Calculated properties

Q: What does HSE06 give for Pb on Ga's site in beta-Ga2O3 (space group C2/m) (charge 0, spin 1/2, on the Ga site with 6 O at a mean 2.00 Å, about Cs symmetry, nucleus: Pb with 6 O at 2.19 to 2.35 Å, part of the defect and with the most spin) (remark: this charge is never the stable one)?
A: The N↑ − N↓ in the atom's Voronoi cell is 0.298 electrons, the s-orbital spin population in the atom's PAW sphere is 0.326 electrons, the atomic p spin population ρp (PAW sphere) is -0.021 electrons and the atomic d spin population ρd (PAW sphere) is 0.001 electrons.

Task: estimate the harmonic transition-state theory on r2SCAN+rVV10//rev-vdW-DF2 result for the elementary reaction CHCC* → CH* + C2* on the Sc–Si termination of ScSi(010) (indices for a cell with c < a < b) (remark: the same calculation in rev-vdW-DF2 missed its lab check on barriers).
Answer: log10 of the forward rate constant in s⁻¹ at 200 °C -1.9, log10 of the forward rate constant in s⁻¹ at 300 °C 0.6, log10 of the forward rate constant in s⁻¹ at 400 °C 2.4 and lg(k_rev/s⁻¹) at 300 °C, site-normalised, unit coverages 2.2

Task: estimate the ωB97X-D3(BJ) result for the reactant complex of the gas-phase abstraction Cu(Me-amd) + O → Cu(CH3NC(CH3)NCH2) + OH (triplet; Me-amd: N,N'-dimethylacetamidinate).
Answer: d(C–H) for the bond broken by the reaction 1.10 angstrom, bond order (Mayer) of the C–H bond broken on going from reactants to products 0.97, d(O–H) for the bond formed by the reaction 4.34 angstrom and bond order (Mayer) of the O–H bond formed on going from reactants to products 0.00

Task: estimate the HISS result for a substitutional F impurity at the O site in C-type yttrium oxide (spin-polarized, total moment 1 μB at charge state 0 and 0 μB at charge state -1, not the lowest-energy structure but a metastable one at charge state -1) (remark: a lower electronic state was found; such barriers missed their lab check, and real ones can be far lower).
Answer: height of the crossing point above the initial-state minimum in the configuration coordinate diagram, electron capture at q = 0 0.16 eV and Marcus activation energy for electron capture by the defect in charge state 0 0.15 eV

Task: estimate the HISS result for H_i in the interfacial region of GeO2 on Ge(111) (1.5 Å into the amorphous GeO2 from interface 1, bonded to 1 O at charge +1, bonded to 1 O at charge -1, Fermi level at the VBM of Ge, against H2 molecules) (remark: one site in one model; the H stays a proton, with its electrons on the stack's own atoms; not checked against measurements).
Answer: E_form(q = 0) 0.23 eV and E_form(q = -1) 1.08 eV

Q: What does r2SCAN on HSE06 geometries give for a substitutional Tc impurity at the Zr site in monoclinic zirconia (space group P2_1/c, No. 14) (charge +1, spin 1, about C1 symmetry, nucleus: O with 1 Tc at 2.09 Å and 3 Zr at 2.19 to 2.34 Å, 2.09 Å from the atom with the most spin)?
A: The ¹⁷O quadrupole coupling constant is -3.71 MHz and the N↑ − N↓ in the atom's Voronoi cell is 0.055 electrons.

Task: estimate the rev-vdW-DF2 result for the step in which adsorbed MoF2 and adsorbed H react to give adsorbed MoF and adsorbed HF on Mo(321).
Answer: length of the breaking Mo-F bond in the transition state 3.69 angstrom, d(F–H) at the transition state for the incipient bond 1.14 angstrom, abs(ν_imag) at the TS, rigid slab 814 1/cm, net QTAIM charge on the adsorbate in the transition state -0.88 e and ZPE correction to the forward barrier -0.09 eV

Task: estimate the HSE06 result for C on Si's site next to Mg on Si's site in 4H-SiC (space group P63mc) (4H polytype, charge 0, spin 1, on the hexagonal site of Si and the quasi-cubic site of Si, about C1 symmetry, nucleus: Mg with 4 C at 2.09 to 2.21 Å, part of the defect, 3.12 Å from the atom with the most spin) (remark: the ground state is unsure; the isotropic part lacks core polarization).
Answer: ²⁵Mg Fermi contact term a_iso 4.81 MHz and anisotropic ²⁵Mg hyperfine coupling constant b (A∥ = a + 2b) -1.50 MHz

Q: What does HSE06 give for a B interstitial in zircon (ZrSiO4) (remark: a lower state may be missing; the host's gap may be too narrow; this method missed its lab check)?
A: The (3+/+) defect level above the top of the valence band is 4.47 eV, the (3+/+) defect level below the bottom of the conduction band is 1.99 eV, the (+/-) defect level above the top of the valence band is 5.10 eV, the (+/-) defect level below the bottom of the conduction band is 1.36 eV, the (-/3-) defect level above the top of the valence band is 5.57 eV and the (-/3-) defect level below the bottom of the conduction band is 0.89 eV.

Q: What does HSE06 at r2SCAN's lattice give for a pair made of a substitutional N impurity at the O site and a substitutional Ti impurity at the In site in bixbyite indium oxide (charge 0, C1 symmetry, local vibrational mode: the 3rd highest of 3, mostly of atoms other than the defect's N, in a phonon gap) (remark: its lab check passed, but had no case like this; the structure may be metastable in r2SCAN; may lie within the host's longitudinal optical band)?
A: The harmonic wavenumber is 264 1/cm.

Q: What does one-shot HSE06 on r2SCAN+rVV10 orbitals and geometries give for a T-phase (P42/nmc) Hf0.5Zr0.5O2 (001) film with 6 layers of metal ions and vacuum on both sides (alternating Hf/Zr planes, NH replacing O at a coverage of 1 per 26 Å² per side, indexed to a 3.6 × 3.6 × 5.2 Å cell) (remark: not checked against measurements; it may have no barrier to the lower form; only metastable)?
A: The surface formation energy (mean of both faces, relative to the crystal and free NH3 and H2O at 0 K) is 1.92 J/m² and the energy measured from bulk monoclinic (P21/c) and reservoirs of free NH3 and H2O at 0 K is 638.1 meV per cation.

Task: estimate the PBEsol result for an isolated Ag adatom at the B-type step (triangular microfacet) on Zr(0001) (remark: the same calculation in r2SCAN+rVV10 missed its lab check on metal adatoms).
Answer: adatom adsorption energy at the lower step edge, referenced to the isolated atom (negative if bound) -3.549 eV

Task: estimate the r2SCAN+rVV10 on rev-vdW-DF2 geometries result for an ordered monolayer of C6H6O (R-OH → RO* + ½ H2, R = phenyl) on bare Ru(0001) (3.97 molecules per nm², 2 per cell) (remark: not checked against measurements; a ring has leant over, and binds through its carbons).
Answer: energy change per molecule on reaction of the gas with the uncoated surface (negative if energy is released) -1.87 eV

Task: estimate the HSE06 result for an O vacancy with 2 N in place of 2 O beside it near the interface of amorphous La2O3 on amorphous SiO2 (1.8 Å into the amorphous La2O3 from interface 1) (remark: one site in one model; involves a charge at which two N have bonded as N2 or its anion; the defect moves or rebonds away from this site).
Answer: net spin moment, q = +1 1 Bohr magnetons and highest Hirshfeld atomic spin density, on La, q = +1 0.23 Bohr magnetons

Q: What does r2SCAN+rVV10//rev-vdW-DF2 give for the reaction Ru(acac)2(CO)2* → Ru(CH3C(O)CC(CH3)O)(acac)(CO)2* + H* on Ru/Si-terminated CsCl-type RuSi(110) (acac: acetylacetonate) (remark: this method puts whole depositions too far uphill)?
A: The energy of reaction with all species adsorbed separately is -0.70 eV.

Task: estimate the binary-encounter-Bethe (BEB) theory on Hartree-Fock orbitals with an ωB97M-V threshold result for gaseous Se(tBu)Cl (name: (tert-butyl)chloroselenium) (remark: this method missed its lab check).
Answer: maximum total electron-impact ionization cross section 17.6 Å²

Q: What does HSE06 give for N-decorated O vacancy near the interface of amorphous HfO2 on amorphous SiO2 (interface model 2) (1.0 Å into the a-HfO2 from interface 1) (remark: one site in one model; a lower structure may be missing; includes a wider rearrangement of the stack; an unsure charge correction; not checked against measurements)?
A: The nitrogen binding energy (positive when bound, relative to the free atom) for EF at the top of the valence band of amorphous HfO2 is 7.46 eV.

Task: estimate the RPBE on rescaled r2SCAN geometries result for the V_Ti–B complex in dititanium nitride (Ti2N) (space group P4_2/mnm, No. 136) (B coordinated by 1 N) (remark: not checked against measurements).
Answer: interstitial B–vacancy binding energy without zero-point correction (positive = attractive) 0.18 eV and zero-point-corrected vacancy binding energy E_bind of interstitial B (ZPE from r2SCAN, positive when binding is favorable) 0.20 eV

Q: What does PBEsol give for Zn_4/ZnO(10-10) (wurtzite, bare surface) (unreacted with the surface) (remark: the same calculation in r2SCAN+rVV10 missed its lab check; the flat form isn't level)?
A: The energy of the non-flat (heaped or upright) geometry referenced to the flat-lying geometry is -0.49 eV.

Task: estimate the r2SCAN+rVV10 result for the reaction Si-O + HCl → Si-Cl + H-O of one molecule with one Si-O bond in non-crystalline Hf2Si2O5N2 (at one Si–O–Si linkage of 176°, 1.61 Å breaking bond selected for a low-energy saddle point, target Si bonded to 3 O and 1 N, leaving O to 2 Si) (remark: a learned potential made the glass; the attacked bond doesn't fully break).
Answer: ZPE correction to the reaction energy (from the gas-phase molecule and pristine glass) 0.11 eV

Q: What does HSE06 give for a pair made of a substitutional N impurity at the O site and a Na interstitial in quartz (silica) (space group P3_221, No. 154) (-1 charge state, S = 1/2, symmetry close to C1) (remark: this charge is never the stable one)?
A: The net spin magnetization summed over all N sites is 0.00 electrons, the net spin magnetization summed over all Na sites is 0.12 electrons, the net spin magnetization summed over all O sites is 0.40 electrons and the net spin magnetization summed over all Si sites is 0.47 electrons.

Task: estimate the transition-state theory with Eckart tunneling on PBE0-D3(BJ)//ωB97X-D3(BJ) result for the abstraction reaction of Al(CH3CH(CH3)O)(CH3)2 with H in the gas phase, yielding Al(CH3C(CH3)O)(CH3)2 and H2.
Answer: log10 of the bimolecular rate constant in cm³/(molecule·s) at 100 °C (high-pressure limit) -12.4, log10 of the bimolecular rate constant in cm³/(molecule·s) at 200 °C (high-pressure limit) -12.1, log10 of the bimolecular rate constant in cm³/(molecule·s) at 300 °C (high-pressure limit) -12.0 and log10 of the bimolecular rate constant in cm³/(molecule·s) at 400 °C (high-pressure limit) -11.8

Task: estimate the PBEsol on HSE06 geometries result for a pair made of a substitutional Al impurity at the Hf site and a substitutional Lu impurity at the Hf site in monoclinic hafnium oxide (charge -1, spin 1/2, about C1 symmetry, nucleus: Hf with 7 O at 2.02 to 2.30 Å, 2.14 Å from the atom with the most spin) (remark: this charge is never the stable one; the isotropic part lacks core polarization).
Answer: ¹⁷⁷Hf Fermi contact hyperfine interaction -14.9 MHz and axial part (A∥ − A_iso)/2 of the ¹⁷⁷Hf hyperfine tensor 1.02 MHz

Q: What does r2SCAN on HSE06 geometries give for a pair made of a substitutional Al impurity at the Ti site and a H interstitial in anatase (titanium dioxide) (charge +1, spin 1/2, about Cs symmetry, nucleus: Ti with 6 O at 1.85 to 2.08 Å, 2.08 Å from the atom with the most spin) (remark: a lower, rearranged state exists; in a test radical the isotropic part was over 25% off the all-electron value)?
A: The isotropic hyperfine parameter a for ⁴⁷Ti is 4.80 MHz and the A_dip(⁴⁷Ti) (A∥ = A_iso + 2A_dip) is -0.24 MHz.

Q: What does r2SCAN+rVV10 give for a substitutional Ta impurity at the Cd site in zincblende cadmium telluride?
A: The Bader charge on Ta for defect charge state q = +3 is 1.53 e, the Bader charge on Ta for defect charge state q = +2 is 1.41 e and the Bader charge on Ta for defect charge state q = +1 is 1.26 e.

Q: What does HSE06 give for a substitutional P impurity at the Si site in beta-silicon nitride (space group P6_3/m, No. 176) (using elemental reference phases for the atomic chemical potentials) (remark: an unsure finite-size correction; not checked against measurements)?
A: The ΔEf(q = -5) with the Fermi energy at the VBM is 29.54 eV.

Q: What does optB86b-vdW on r2SCAN geometries give for Bi migration by the vacancy mechanism in ZrB2 (space group P6/mmm) (on Zr's site, paired with a vacancy of Zr) (remark: not checked against measurements; an upper bound; activation energies built on it missed their lab check)?
A: The in-plane migration barrier, (001) plane is 5.35 eV, the upper bound on the 3D migration barrier is 8.32 eV and the peak energy of the highest impurity–vacancy exchange step, measured from the most strongly bound impurity–vacancy pair is 1.20 eV.

Task: estimate the LAK on r2SCAN geometries result for an O atom (bonded to 2 Ga and 1 Zn at 1.84 to 1.96 Å) in amorphous Ga-Zn oxide (Ga:Zn = 1:1) (defect-free, quenched sample 5) (remark: such values missed their lab check; a learned potential made the glass).
Answer: ¹⁷O quadrupolar coupling constant C_Q 4.03 MHz

Task: estimate the HSE06 result for a substitutional Au impurity at the Zn site in zincblende zinc selenide (space group F-43m, No. 216) (lowest-energy configuration for each charge state) (remark: not checked against measurements).
Answer: defect level E(+1/0) − Ev, hydrostatic strain with ΔV/V₀ = -1.5% 0.107 eV, defect level E(+1/0) − Ev, hydrostatic strain with ΔV/V₀ = +1.5% 0.132 eV, ε(+1/0) − E_VBM at -2% (001) biaxial strain, lowest-energy orientation 0.083 eV, CTL (+1/0) from the valence band edge at -1% strain, [110] uniaxial loading, most favourable orientation 0.060 eV and CTL (+1/0) from the valence band edge at +1% strain, [110] uniaxial loading, most favourable orientation 0.110 eV

Q: What does BEEF-vdW on rev-vdW-DF2 geometries give for an ordered monolayer of the carboxylic acid C19H38O2 (R-COOH → RCOO* + H*, R = octadecyl, H* on a surface anion) on uncoated RuO2(110) substrate (2-molecule cell, 3.4 molecules/nm²) (remark: not checked against measurements; r2SCAN+rVV10's magnetism here may be an artefact)?
A: The WF of the uncoated surface is 5.79 eV.

Task: estimate the CCSD(T)//ωB97X-D3(BJ) result for the gas-phase dissociative ionization e⁻ + Fe(CO)3(N2) → Fe(CO)2(N2)⁺ + CO + 2 e⁻ (remark: not checked against measurements; a large triples correction; spin-contaminated).
Answer: thermochemical onset at 0 K 8.33 eV

Task: estimate the r2SCAN+rVV10 result for Hf0.5Zr0.5O2:Sn (Pca2₁, Sn on 6.25% of cation sites) ((111) epitaxial film, +2% biaxial strain, alloy modeled by one Hf15Zr15Sn2O64 SQS, polarization reversal of 32 formula units along the lowest path found without constraints).
Answer: volume per cation at the transition state 34.05 Å3 and computed band gap (at the transition state) 4.54 eV